First-principles data

| formula | space group | theory | remark | In₂Ga₃As₅–In₂Ga₃N₅ mixing energy (C2 endmembers as reference) [meV/atom] |
|---|---|---|---|---|
| monoclinic In₂Ga₃As₃N₂ | C2, No. 5 | PBE | doubtful: it includes the strain energy of another functional's geometry | 116.0 |